Computed values

Compound; Space group; System; Functional; Remark; Surface energy γ [J m⁻²]
(100)-oriented MgCd3S4 surface; P-43m, #215; -; DFT-r2SCAN; -; 0.7
(100)-oriented Li2SrBr4 surface; Pnma, #62; -; DFT-r2SCAN; -; 0.2
Sr2YNbO6; P21/c; (010) surface; DFT-r2SCAN; -; 1.2
(100)-oriented Cd4TeS3 surface; P-43m, #215; -; r²SCAN+rVV10; -; 0.6
(131)-oriented Pr3Bi2Te surface; C2/c, #15; -; r²SCAN+rVV10; -; 0.6
(20-1)-oriented Pb5Zr3Ti2O15 surface; Cm, #8; -; DFT-r2SCAN; perhaps lowered by a distortion; 1.4
(120)-oriented MnAu5 surface; Pmmn, #59; -; DFT-r2SCAN; -; 1.0
(10-11)-oriented CaZn2Sb2 surface; P-3m1, #164; -; r²SCAN+rVV10; -; 0.5
Ta4BeAl; P4/mcc; (101) surface; DFT-r2SCAN; -; 2.9
(10-10)-oriented ScFe3Si2 surface; P6/mmm, #191; -; DFT-r2SCAN; -; 2.2
(11-21)-oriented Hf2Ta2Al3 surface; P6/mmm, #191; -; DFT-r2SCAN; -; 2.2
(110)-oriented CaCdZn2Se4 surface; I-42m, #121; -; r²SCAN+rVV10; -; 0.5